r2SCAN+rVV10 predicts that bilayer MoCu2S4 has a perpendicular interlayer spring constant per unit area (k⊥) of 53.8 GPa/nm, a tangential interface stiffness (Kt) of 18.4 GPa/nm and an interlayer gap d_gap (nucleus to nucleus) of 2.611 Å.

r2SCAN+rVV10 with HSE06 band edges predicts that F-43m ZnTe(110) on F-43m CdSe(110), fit 2 (remark: this method missed its lab check) has a hole barrier from ZnTe into CdSe of 0.76 eV and an electron barrier from CdSe into ZnTe of 1.41 eV. Experiment gives the interface of ZnTe with CdSe (zincblende) a valence band offset of 0.64 eV (in size, film, type II alignment, x-ray photoelectron spectroscopy) and a conduction band offset of 1.22 eV (in size, film, type II alignment, x-ray photoelectron spectroscopy).

r2SCAN+rVV10 gives tetragonal CuAl2(110) with an orthorhombic Cu2SnTe3(101) overlayer a work of separation of 1.17 J m-2, a shortest interfacial contact distance of 2.42 Å and a Φ(Cu2SnTe3) − Φ(CuAl2) of -0.09 eV.

r2SCAN+rVV10 with HSE06 band edges predicts that F-43m CuBr(110) on I-42d MgSiAs2(110) (remark: this method missed its lab check) has a hole barrier from CuBr into MgSiAs2 of 0.26 eV and an electron barrier from MgSiAs2 into CuBr of 0.69 eV.

dielectric-dependent PBE0 predicts that amorphous Si0.9Y0.1O1.95 on Ge (remark: a learned potential made the glass; this method failed its lab check) has a calculated band gap of the dielectric of 8.859 eV.

r2SCAN with HSE06 band edges predicts that the CaCr–a-ZrO2 interface (remark: a learned potential made the glass; doubtful) has a p-type SBH of 4.326 eV.

dielectric-dependent PBE0 gives a-BeTiO3 on GaN (remark: a learned potential made the glass) a calculated band gap of the dielectric of 5.200 eV.

r2SCAN+rVV10 predicts that tetragonal CdZnTe2(100) [zincblende (110)] with a tetragonal NbTe4(100) overlayer has a shortest interfacial contact distance of 3.11 Å and an interface dipole (ID) of -0.36 eV.

DFT-HSE06 gives interstitial Cl at the NiSi0.5Ge0.5(010)/Si0.5Ge0.5(001) interface (1.62×10¹⁴ atoms/cm²) (remark: a lone dopant may differ; an idealized interface; the same calculation in r2SCAN failed its lab check) a Schottky barrier height for electrons, φBn of 0.52 eV and a p-type Schottky barrier height of 0.40 eV.

DFT-r2SCAN predicts that H in an interstitial site at the interface between MoSi2(001) and the Si(110) substrate (1.59×10¹⁴ atoms/cm²) (remark: an idealized interface; this method failed its lab check) has a Schottky barrier height for electrons, φBn of 0.52 eV and a p-type Schottky barrier height of 0.26 eV.

DFT-r2SCAN gives the Sc5Sn3/4H-SiC(000-1) contact an areal energy density of the interface of 1.21 J m-2.

r2SCAN+rVV10 gives a Ti(0001)/TiB(210) stack a work of separation of 4.49 J m-2, a metal–substrate work of adhesion Wa (not exceeding 2σ_metal) of 4.49 J m-2, an angle of contact of 30 deg and a vertical distance across the interface of 1.77 Å.